At the PBEsol level, HfTaZrSi6 [P2, monoclinic] shows an atomic volume of 15.4 Å³ per atom.

According to PET-MAD-S 1.6 (machine-learned potential), LaSi2Al2 [I4/mmm, tetragonal] has a second-order elastic constant C44 of 12.09 GPa, a polycrystalline Poisson's ratio ν (Hill average) of 0.406, an aggregate compressional wave velocity V_P of 5.003 km/s, a shear sound speed (polycrystalline) of 1.986 km/s and an elastic-constant Debye temperature T_D of 251.0 K.

At the HSE06 level, Lu3CuO6 [P-1, triclinic] (+3% strain along the [100] axis, no transverse cell relaxation) (remark: without LO-TO splitting) shows a maximum zone-center phonon frequency (no LO-TO splitting) of 637 cm^-1.

According to HSE03+SOC, ScPt5S [P4/mmm, tetragonal] has an atomic volume of 15.8 Å³ per atom.

According to mBEEF, NaLi2YP2 [P-3m1, trigonal] has an electron band mass of 0.49 m₀.

At the HSEsol level, Ta5Cr [C2/m, monoclinic] (uniaxial strain ∥ [001]: +2%) shows an electronic density of states near the Fermi level (within about 0.2 eV) of 0.827 states/eV per atom, a strain-induced change in total energy of 3.811 meV/atom and a tension-positive uniaxial stress of 3.701 GPa.

At the HSE12s level, zinc-blende ZnO (uniaxial strain ∥ [001]: +4.5%) shows a calculated band gap of 2.74 eV. Measurements on unstrained ZnO (zinc blende, F-43m) find a band gap of 3.27 eV.

At the PBEsol level, YAsO3 [R3m, rhombohedral] shows a compression modulus of 73 GPa.

According to LDA, Zr2SSeTe2 [P3m1] has an electronic density of states near the Fermi level (within about 0.2 eV) of 0.430 states/eV per atom.

According to r²SCAN, HfZr2TiO8 [I-42m, tetragonal] (ε_biax = -1% in the (001) plane) has an atomic volume of 10.9 Å³ per atom.

According to r²SCAN, Y3Zr [Pmm2, orthorhombic] has a bulk resistivity at room temperature of 79.4 μΩ·cm.

At the r²SCAN level, MgGeSb2 [I-42d] shows an E_f of -0.14 eV atom⁻¹.

At the PBEsol level, Zn2C [P63/mmc] shows an electronic density of states near the Fermi level (within about 0.2 eV) of 0.344 states/eV per atom, a second-order elastic constant C11 of 169.8 GPa, a second-order elastic constant C12 of 27.18 GPa, a second-order elastic constant C13 of 66.29 GPa, a second-order elastic constant C33 of 121.4 GPa and a second-order elastic constant C44 of -12.37 GPa.

According to r²SCAN, Zr2TiFe3 [R-3m, rhombohedral] (remark: doubtful) has an E_f of -0.16 eV atom⁻¹.

At the r²SCAN level, Ra2ZrSnO6 [Fm-3m, cubic] (ε_biax = +2% in the (001) plane) shows a strain-induced change in total energy of 10.92 meV/atom and an average in-plane normal stress (+ tensile, − compressive) of 5.631 GPa.

According to MS-PBEl, Sc2PN [P4/mmm, tetragonal] (at p = 4.5 GPa) has a calculated band gap of 0.00 eV.